First-principles data

When InBPSb (P-4m2) is calculated with DFT-PBEsol, the bulk modulus B is 70 GPa. When BaSrSTe (#160) is calculated with DFT-r2SCAN, the bulk modulus B is 39 GPa. We ran N12 on KTlCl2 (#166) and found that its bulk modulus B is 18 GPa. We ran DFT-HSE06 on LiMgPtSb (#216) and found that its bulk modulus B is 94 GPa. When CdGePSb (Pc) (P1 order with 50% unlike pairs) is calculated with MACE-MPA-0+D3(BJ) (machine-learned potential), the bulk modulus B is 43 GPa. We ran PET-OMAD-S (machine-learned potential) on HgSnSTe (P2/m) and found that its bulk modulus B is 54 GPa. We ran MACE-MPA-0 (machine-learned potential) on Nb4Mn4Ni4Tl3Ga (P-43m) (on the lattice of Nb4Mn4Ni4Al3Ga) and found that its bulk modulus B is 229 GPa. When SrScS2 (#166) is calculated with PET-OMAD-S (machine-learned potential), the bulk modulus B is 77 GPa. We ran DFT-PBEsol on Mg4CdBeS6 (#10) and found that its bulk modulus B is 81 GPa. When Pt4Pd4Ga (#139) (in the Pt4Ni4Ga lattice) is calculated with DFT-PBEsol, the bulk modulus B is 449 GPa. We ran PET-MAD-S 1.6 (machine-learned potential) on Hf3TiBi2As2 (P-6m2) and found that its bulk modulus B is 105 GPa. We ran PET-OMat-S (machine-learned potential) on TlCu2InCl6 (R-3) and found that its bulk modulus B is 19 GPa.